Compound; Space group; System; Theory; Remark; Result
Zr2NiP2; P63/mmc; (11-20)-oriented surface, 5.6 Å film; r2SCAN+rVV10; -; surface formation energy 2.31 J m⁻²
CeRuSn; C2/m; (001)-oriented surface, 14.4 Å film; PET-OMat-S (machine-learned potential); -; surface formation energy 1.00 J m⁻²
YAgSe2; P-421m; (100)-oriented surface, 6.6 Å film; HSE; -; valence band maximum below the vacuum level 6.88 eV
Fe10Si; C2/m; -; GGA-PBEsol; -; lowest zone-centre optic mode frequency (negative when imaginary) 172.0 1/cm
W2Au10Zn3Pd; Amm2; -; TM; doubtful: it includes the strain energy of another functional's geometry; mixing enthalpy with respect to Fmmm WAu5Pd2 and Fmmm WAu5Zn2 -21.64 meV/atom
MoPt2Si3; Pmc21; -; r²SCAN; -; electronic DOS in a window of about ±0.4 eV centered on the Fermi energy 0.195 states/eV per atom
AgSbGa2S5; P3m1; sheet, 2 layers; rev-vdW-DF2; -; "average nearest-neighbor distance ⟨dNN⟩ 2.407 Å; thickness t measured between outermost atomic centres 28.54 Å; mean spacing of neighbouring layers 15.81 Å"
Ti6CN2O3; C2/m; -; HSE; -; computed VBM–CBM gap 0.00 eV
NiTeS2; R-3m; -; r2SCAN+SOC; -; electronic DOS in a window of about ±0.4 eV centered on the Fermi energy 0.700 states/eV per atom
LaBiTe; Pnma; Zr substituting for La, 1 in 8; r²SCAN; -; substitution energy 3.20 eV
Ba2Sr3Ta4O15; P3m1; -; HSE; -; "D_calc 7.544 g cm⁻³; average nearest-neighbor distance ⟨dNN⟩ 2.066 Å; cell parameter a 5.714 Å; lattice constant c 11.69 Å; Ba–neighbour distance averaged over the 9 closest atoms 2.825 Å; Sr–neighbour distance averaged over the 9 closest atoms 2.779 Å"
In2Al2PSb3; P-4m2; Ge substituting for P, 1 in 4; HSE; -; "computed largest spacing between adjacent energy levels near the Fermi level 0.977 eV; computed highest occupied to lowest unoccupied eigenvalue gap 0.000 eV"
In6Al7; R-3m; neutral V_{Al} (12-fold site), 26-atom cell, Al-rich; optB86b-vdW; doubtful: it includes the strain energy of another functional's geometry; energy of formation 0.15 eV
Sc2Au4ZnGa; R-3m; (11-20)-oriented surface, 9.2 Å film; HSE; doubtful: it includes the strain energy of another functional's geometry; surface formation energy 1.05 J m⁻²
Zn2Ga2Al3; C2/m; (100)-oriented surface, 22.8 Å film; HSE03; -; electron work function 4.26 eV
LaPtAl; Pnma; (001)-oriented surface, 7.8 Å film; HSE; -; computed VBM–CBM gap 0.00 eV
WMoC2; Imm2; Si substituting for C (next to 4 Mo and 2 W), 1 in 16; HSE; -; substitution energy 3.14 eV
SrNbO3; Pnma; (100) surface, 8.5 Å film; HSE; doubtful: it includes the strain energy of another functional's geometry; surface formation energy 1.31 J m⁻²
In5Sn2Bi4; P2/m; (001) surface, 11.0 Å film; DFT-LDA; doubtful: it includes the strain energy of another functional's geometry; surface formation energy 0.42 J m⁻²
Ti2TaNb3; P-1; (100)-oriented surface, 10.4 Å film; r²SCAN; -; electronic DOS in a window of about ±0.2 eV centered on the Fermi energy 1.289 states/eV per atom
SrAs3; C2/m; -; r²SCAN; -; electronic DOS in a window of about ±0.4 eV centered on the Fermi energy 0.088 states/eV per atom
Nb4N5; I4/m; (100)-oriented surface, 6.8 Å film; r²SCAN; -; "average nearest-neighbor distance ⟨dNN⟩ 2.013 Å; distance between the top and bottom atomic planes of the slab 6.126 Å; minimum distance between any two atoms 1.931 Å"
Y4RuPt3; P4/mmm; -; r2SCAN+SOC; doubtful: it includes the strain energy of another functional's geometry; enthalpy of formation -1.05 eV/atom
CsClF2; R-3m; -; HSE; -; "computed largest spacing between adjacent energy levels near the Fermi level 5.504 eV; computed highest occupied to lowest unoccupied eigenvalue gap 5.504 eV"
TiMo3C2N2; P3m1; -; GGA-PBEsol; -; "cell parameter a 2.870 Å; lattice constant c 11.20 Å"
CsRbInBiI6; R3; -; DFT-LDA; -; cell volume per atom 44.7 A^3/atom
TiWNi2Si2; P21/m; -; DFT-LDA; -; electronic DOS in a window of about ±0.4 eV centered on the Fermi energy 0.630 states/eV per atom
FeCo4; P-3m1; Ru_{Fe}, 16.7% Ru; r²SCAN; doubtful: the k-mesh, or the interpolation on it, may be too coarse; total magnetic moment per cell 56.89 μB
Y3ScO; Pm-3m; neutral Sc_{i}, 35-atom cell, from the pure elements; r2SCAN-L; doubtful: it includes the strain energy of another functional's geometry; energy of formation 3.30 eV
Na3Tl2Br5; C2/m; (100)-oriented surface, 18.9 Å film; r²SCAN; -; electron affinity 2.67 eV
BaCu2O2; I41/amd; Rh_{Cu}, 1 in 12; DSH; doubtful: the run may have ended in a false, metastable or unconverged electronic or spin state; "computed highest occupied to lowest unoccupied eigenvalue gap 0.000 eV; maximum site-projected spin moment 1.465 μB"
Ta6Nb5; C2/m; -; r²SCAN; -; electronic DOS in a window of about ±0.4 eV centered on the Fermi energy 1.300 states/eV per atom